DFT results

Crystal & Symmetry & Theory & Remark & Maximum zone-center phonon frequency (no LO-TO splitting) [1/cm] \\
\hline
Ba2MgTe2F2 & P-4m2 & PBEsol+D3 & without LO-TO splitting & 320 \\